| formula | symmetry | system | functional | remark | result |
|---|---|---|---|---|---|
| Hg2Sr2CTe | P-6 | - | r2SCAN+rVV10 | - | density of states N(E) averaged over approximately E_F ± 0.4 eV 0.242 states/eV per atom |
| TaNbCo4 | P-6m2 | - | PBEsol | - | density of states N(E) averaged over approximately E_F ± 0.4 eV 1.444 states/eV per atom; spin polarisation in the vicinity of the Fermi level -2.92 %; largest atomic spin magnetic moment 0.166 μ_B |
| Nb2ZrBa3O9 | P4/mmm | on the lattice of Ba3ZrTi2O9 | PBEsol | - | density of states N(E) averaged over approximately E_F ± 0.4 eV 0.168 states/eV per atom |
| VW2NbS8 | Pmm2 | +2% uniaxial strain along [100], other dimensions held | PBE+D3(BJ) | - | density of states N(E) averaged over approximately E_F ± 0.4 eV 0.298 states/eV per atom; spin polarisation in the vicinity of the Fermi level -16.90 %; E_strain 4.151 meV per atom; σ_uniaxial (tensile > 0) 3.959 GPa |
| ordered Ta0.5Nb0.5MoCo6 | P-6m2 | +1% biaxial strain in the (0001) plane | LDA | - | density of states N(E) averaged over approximately E_F ± 0.4 eV 1.026 states/eV per atom; largest atomic spin magnetic moment 0.002 μ_B |
| NiO | - | two-dimensional (2D) nanosheet | LDA | - | density of states N(E) averaged over approximately E_F ± 0.4 eV 1.109 states/eV per atom; spin polarisation in the vicinity of the Fermi level -38.28 %; largest atomic spin magnetic moment 0.740 μ_B |
| Ti3NbO8 | C2/m | +2.4% biaxial strain in the (001) plane | GFN1-xTB (tight binding) | - | density of states N(E) averaged over approximately E_F ± 0.4 eV 0.411 states/eV per atom; E_strain 8.441 meV per atom; direction-averaged in-plane stress σ_ip (positive for tension) 5.784 GPa |
| ordered Hf0.5Zr0.5ReSi | Amm2 | - | PW91 | - | density of states N(E) averaged over approximately E_F ± 0.4 eV 0.261 states/eV per atom |
| ReMoW2Se8 | P3m1 | -2.25% biaxial strain in the (10-10) plane | LDA | - | density of states N(E) averaged over approximately E_F ± 0.4 eV 0.243 states/eV per atom; largest atomic spin magnetic moment 0.004 μ_B |
| AlAg2Li | Fm-3m | - | PBEsol+D3(BJ) | - | density of states N(E) averaged over approximately E_F ± 0.4 eV 0.250 states/eV per atom |
| Al8CuPtIr2 | C222 | - | r2SCAN | - | density of states N(E) averaged over approximately E_F ± 0.4 eV 0.393 states/eV per atom |
| BeInN | P21/c | on the lattice of LiBeN | PBE+D4 | - | density of states N(E) averaged over approximately E_F ± 0.4 eV 0.136 states/eV per atom |
| Pb2Ca | P63/mmc | - | optB88-vdW | - | density of states N(E) averaged over approximately E_F ± 0.4 eV 0.448 states/eV per atom; maximum zone-centre phonon frequency ω_max of the modelled cell 159.5 cm⁻¹ |
| CuSe | Cmcm | - | PBE | - | density of states N(E) averaged over approximately E_F ± 0.4 eV 0.379 states/eV per atom; relative energy E_rel (reference: P63/mmc structure) -6.37 meV per atom |
| rutile VO2 | - | spins alternating (101) planes | LDA | - | density of states N(E) averaged over approximately E_F ± 0.4 eV 0.782 states/eV per atom; largest atomic spin magnetic moment 0.000 μ_B |
| K2AgF4 | C2/m | - | rev-vdW-DF2 | doubtful | density of states N(E) averaged over approximately E_F ± 0.4 eV 0.386 states/eV per atom |
| TiScN2 | P4mm | - | LAK | - | density of states N(E) averaged over approximately E_F ± 0.4 eV 0.282 states/eV per atom |
| Mo6NaSe8 | R-3 | at 2 GPa | GFN1-xTB (tight binding) | - | density of states N(E) averaged over approximately E_F ± 0.4 eV 0.841 states/eV per atom |
| Zr2CN | Pm | - | SCAN | - | density of states N(E) averaged over approximately E_F ± 0.4 eV 0.332 states/eV per atom |
| Ru3IrO8 | C2/m | +1.5% biaxial strain in the (001) plane, other dimensions held | PBEsol | - | density of states N(E) averaged over approximately E_F ± 0.4 eV 0.567 states/eV per atom; E_strain 8.973 meV per atom; direction-averaged in-plane stress σ_ip (positive for tension) 9.527 GPa |
| TiTa2C3 | C2/m | - | PBEsol | - | density of states N(E) averaged over approximately E_F ± 0.4 eV 0.300 states/eV per atom |
| Nb2Ta2HfC5 | P-1 | P-1 order | PBEsol | - | density of states N(E) averaged over approximately E_F ± 0.4 eV 0.309 states/eV per atom; relative energy E_rel (reference: Cm ordering) -1.007 meV per atom |
| Mn2CdO3 | C2/m | no spin | AM05 | - | density of states N(E) averaged over approximately E_F ± 0.4 eV 1.039 states/eV per atom |
| T2-V5B2Si | - | - | r2SCAN+rVV10 | - | density of states N(E) averaged over approximately E_F ± 0.4 eV 0.429 states/eV per atom |